Calculated properties

YRh2Ga2 (No. 67), tin on the gallium site (4-fold site), 1 out of 12 / DFT-HSE06 / density of states N(E) averaged over approximately EF ± 0.4 eV 0.386 states/eV per atom
Nb3WMo4 (No. 123) / DFT-r2SCAN / density of states N(E) averaged over approximately EF ± 0.4 eV 0.558 states/eV per atom